Calculated properties

We ran HSE06 on C6H5Cl3KNO5Ru (P-1) and found that its calculated least direct gap is 3.25 eV and its calculated band gap with spin-orbit coupling is 3.19 eV. When HfBa₂O₄ (Pbam, no. 55) is calculated with GW (G0W0@r2SCAN), the calculated least direct gap is 4.98 eV, the quasiparticle weight at valence top is 0.77, the quasiparticle weight at conduction bottom is 0.84, the calculated band gap with spin-orbit coupling is 4.91 eV and the calculated least direct gap with spin-orbit coupling is 4.98 eV. We ran r2SCAN+U on Cu3CrO6 (R3) and found that its calculated least direct gap is 0.19 eV. We ran HSE06 on C15H19NO5 (P-1) and found that its calculated least direct gap is 3.63 eV and its calculated band gap with spin-orbit coupling is 3.63 eV. When HfNa₂Te₃ (C2/m, no. 12) is calculated with HSE06, the calculated least direct gap is 1.76 eV, the calculated band gap with spin-orbit coupling is 1.24 eV and the calculated least direct gap with spin-orbit coupling is 1.67 eV. We ran HSE06 on Ti₂Np₂O₅S₂ (I4/mmm, no. 139) and found that its calculated least direct gap is 0.51 eV. When C₉H₁₈B₁₀ (P1̄, no. 2) is calculated with HSE06, the calculated least direct gap is 4.51 eV and the calculated band gap with spin-orbit coupling is 4.49 eV. We ran HSE06 on OsCsF₈ (P4/nmm, no. 129) and found that its calculated least direct gap is 2.89 eV. We ran HSE06 on Zn2SnO4 (P4122) and found that its calculated least direct gap is 3.26 eV, its calculated band gap with spin-orbit coupling is 3.26 eV and its calculated least direct gap with spin-orbit coupling is 3.26 eV. When YbBaAsCl (R3m, no. 160) is calculated with HSE06, the calculated least direct gap is 1.14 eV. When UIn₃Br₇ (P1, no. 1) is calculated with HSE06, the calculated least direct gap is 2.00 eV. We ran HSE06 on V₂GaO₅ (C2/c, no. 15) and found that its calculated least direct gap is 2.09 eV. When Rb4ThO4 (C2/m) is calculated with HSE06, the calculated least direct gap is 2.54 eV, the calculated band gap with spin-orbit coupling is 2.19 eV and the calculated least direct gap with spin-orbit coupling is 2.41 eV. We ran HSE06 on SrK₂GeO₄ (I4̄, no. 82) and found that its calculated least direct gap is 4.80 eV and its calculated band gap with spin-orbit coupling is 4.72 eV. When C₁₅H₂₂O₃ (P1, no. 1) is calculated with HSE06, the calculated least direct gap is 4.92 eV and the calculated band gap with spin-orbit coupling is 4.88 eV. We ran HSE06 on TmSbO₄ (P2₁/c, no. 14) (remark: 4f levels left out) and found that its calculated least direct gap is 4.45 eV, its calculated band gap with spin-orbit coupling is 4.32 eV and its calculated least direct gap with spin-orbit coupling is 4.45 eV. When AmFe₂BaO₅ (P4/mmm, no. 123) is calculated with HSE06, the calculated least direct gap is 0.30 eV. We ran HSE06 on C₂₈H₃₂MnN₁₀O₈ (P1̄, no. 2) and found that its calculated least direct gap is 3.70 eV. We ran HSE06 on Pt₃Zn₂O₈ (C2/m, no. 12) and found that its calculated least direct gap is 2.93 eV, its calculated band gap with spin-orbit coupling is 2.87 eV and its calculated least direct gap with spin-orbit coupling is 3.00 eV. When TlAgZn2Cl6 (C2/c) is calculated with r2SCAN+rVV10, the calculated least direct gap is 3.68 eV and the calculated band gap with spin-orbit coupling is 3.57 eV. When TlBeScS3 (Cmcm) is calculated with HSE06, the calculated least direct gap is 2.76 eV, the calculated band gap with spin-orbit coupling is 2.46 eV and the calculated least direct gap with spin-orbit coupling is 2.75 eV. We ran r2SCAN+rVV10 on BiSbTe₃ (P2₁/m, no. 11) and found that its calculated least direct gap is 0.76 eV and its calculated band gap with spin-orbit coupling is 0.22 eV. We ran HSE06 on LiBaNpN3 (Cmcm) and found that its calculated least direct gap is 2.41 eV. When NaSi₂O₄(OH)·H₂O (Fdd2, no. 43) is calculated with r2SCAN, the calculated least direct gap is 5.83 eV.